With DFT (PBEsol), we obtain for neutral Vac_Pb (next to 7 F) in hexagonal Pb7F12Cl2 [P-6] (42-atom supercell, referenced to the pure elements) (remark: doubtful: two programs disagree under PBEsol) an energy of formation of 5.3 eV. With vdW-DF2, we obtain for neutral Vac_Au in orthorhombic Cu3Au [Pmmm] (supercell of 32 atoms, under gold-rich conditions) (remark: doubtful: it includes the strain energy of another functional's geometry) an energy of formation of -0.6 eV. With DFT (PBEsol), we obtain for neutral Vac_Ag in rhombohedral Sn2AgTeSe3 [R-3m] (28-atom supercell, referenced to the pure elements) an energy of formation of 0.0 eV. With hybrid DFT (HSE06), we obtain for neutral Vac_Sc (site 2 of 3) in monoclinic TiSc5As6 [C2/m] (36-atom supercell, referenced to the pure elements) (remark: doubtful: it includes the strain energy of another functional's geometry) an energy of formation of 4.4 eV. Calculations on neutral Vac_Ga (site 2 of 5) in orthorhombic AlGa7Sb8 [Pmm2] (32-atom supercell, referenced to the pure elements) with r²SCAN+D3(BJ)-ATM+SOC (remark: doubtful: it includes the strain energy of another functional's geometry) yield an energy of formation of 2.5 eV. With r²SCAN+rVV10, we obtain for neutral Cu_Ni in tetragonal CuNiYSi2 [I-4m2] (25-atom supercell, referenced to the pure elements) an energy of formation of 0.5 eV. With DFT (PBEsol), we obtain for neutral Vac_Pt (site 4 of 4) in tetragonal SnPt9Mn2 [P4/mmm] (24-atom supercell, referenced to the pure elements) an energy of formation of 1.1 eV. With DFT (PBEsol), we obtain for a neutral O interstitial in Ca3MnNiO6 [R-3c] (44-atom cell, from the pure elements) (remark: not the ground state) an energy of formation of 1.2 eV.